At the GGA-PBEsol level, the (010) surface plane of PbSn3O8 in Cmmm, no. 65 (10.3 Å thick layer) shows a calculated band gap Eg of 0.34 eV. According to SCAN, neutral aluminum on the indium site in InAl3N4 in P3m1, no. 156 (32-site supercell, all Δμ = 0 relative to the elemental phases) (remark: doubtful: it includes the strain energy of another functional's geometry) has an E_f of -3.59 eV. According to PET-OMat-S (machine-learned potential), a neutral missing nitrogen atom in rock-salt HfN (32-atom host supercell, N-rich regime) has an E_f of 3.37 eV. According to r²SCAN, a neutral native phosphorus interstitial in GaAl5P3As3 in P3m1, no. 156 (48 atoms/cell) has a max. displacement of host atoms of 1.105 Å. According to GGA-PBE, a neutral native oxygen interstitial in LaAgO2 in R-3m, no. 166 (28-site supercell, all Δμ = 0 relative to the elemental phases) has an E_f of 0.81 eV. According to MACE-MPA-0 (machine-learned potential), neutral lanthanum on the copper site in delafossite LaCuO2 (32-site supercell, all Δμ = 0 relative to the elemental phases) has an E_f of -1.09 eV. At the GGA-PBEsol level, the (11-20) surface plane of In2AlNSb2 in P3m1, no. 156 (4.1 Å thick layer) shows an average nearest-neighbour interatomic distance of 2.316 Å, a slab thickness between the outermost nuclei of 3.236 Å and a shortest interatomic distance of 1.807 Å. At the PBE+D3 level, the (100) surface plane of BeCdSn2P4 in I-4, no. 82 (8.5 Å thick layer) shows an EA of 3.81 eV. According to LDA, the (110) surface plane of Re2AlB2 in Cmmm, no. 65 (5.9 Å thick layer) has a work function Φ of 5.11 eV. According to GGA-PBE, neutral arsenic on the selenium site in Zr2As3Se in P4mm, no. 99 (24-site supercell, all Δμ = 0 relative to the elemental phases) has an E_f of 0.63 eV. According to GGA-PBE, the (11-20) surface plane of NiFe in R-3m, no. 166 (8.8 Å thick layer) has a γ_surf of 2.22 J/m². According to LDA, a neutral Sn-on-Se antisite (site 2 of 3) in HfSnSSe3 in P3m1 (24-atom cell) has a calculated electronic gap between occupied and empty levels of 0.000 eV. According to HSE, a freestanding sheet of CdCl2 in R-3m, no. 166 (2-layer) has an EA of 3.90 eV. According to HSE06@PBE, substitutional lead on the germanium site in a sheet of GeS (1 out of 16) (remark: doubtful) has a valence band maximum below the vacuum level of 5.52 eV. According to SevenNet-0+D3(BJ) (machine-learned potential), Al substituting for Si in SnSiO4 in Cmmm (1 in 4) has a substitution energy E_sub of 0.30 eV. At the GGA-PBEsol level, a neutral missing silicon atom (next to 3 C and 1 Si) in SnSi4C in P3m1, no. 156 (24-atom supercell, -1.6% in-plane biaxial strain, (0001)-oriented in the ordered crystal's frame) shows an average outward breathing displacement of the defect's nearest neighbours of -0.419 Å and a max. displacement of host atoms of 1.891 Å.